Simulation summary

Within r²SCAN, hexagonal N16V15 [P-6m2] is found to have a magnetic moment of 0.0 μB/atom. monoclinic Ge4K8O15Zn4 [P21] was studied in HSE06, where its calculated band gap equals 4.1 eV. Within HSE06 with spin-orbit coupling where it matters, averaged at 300 K, over all directions, tetragonal ordered Mg0.5Cd0.25Zn0.25Te [I-4] (carriers: holes) is found to have a mean hole mass in HSE06 of 0.69 mₑ. Within the study of a defect (r2SCAN+rVV10, against HSE06's band edges), a Cs-on-Ba substitution (Cs_Ba) in rhombohedral Ba2H6Mg [R-3m] is found to have a dopant's formation energy in mid-gap of 1.41 eV. Within r2SCAN+U, Ca11Co8PdGe12O48 [C2] is found to have a calculated band gap of 1.3 eV. A missing Cu atom (v_Cu) in orthorhombic Cu3LaS3 [Pnma] was studied in a hydrogen-like model (on r2SCAN's band mass) (remark: a hydrogen-like estimate), where its defect's acceptor level, above the valence-band top equals 0.01 eV and its defect's deepest level, from the nearer band edge equals 0.01 eV. Within r²SCAN, orthorhombic O6RhWY [Pna21] is found to have a calculated band gap of 1.2 eV. hexagonal C2Mo3N4PtTa4 [P-6m2] was studied in GGA-PBEsol, where its formation energy equals -0.8 eV/atom. Within r²SCAN, rhombohedral Li3Mn3O8 [R-3m] is found to have a volume of 9 Å³/atom. Within HSE06, TaReO6 [P21] is found to have a calculated least direct gap of 2.49 eV. rhombohedral cuprous chromite (CuCrO2) [R-3m] was studied in r²SCAN, where its magnetic moment equals 0.0 μB/atom. orthorhombic titanyl nitrate (TiO(NO3)2) [Imm2] was studied in r2SCAN+U+rVV10, where its volume equals 14 Å³/atom. Within r²SCAN, tetragonal Al2Au2Rh [I4/mmm] is found to have a shear modulus of 38 GPa and a Young's modulus of 107 GPa. orthorhombic Ge3Rh2Te3(010) [Pca21] was studied in r2SCAN+rVV10, where its ionization potential equals 4.9 eV. Within r²SCAN, rhombohedral Al3CuSc2(01-12) [R-3m] is found to have a surface energy of 1.6 J/m2. Within r²SCAN, orthorhombic Al2GeSe(010) [Pna21] is found to have a surface energy of 0.7 J/m2.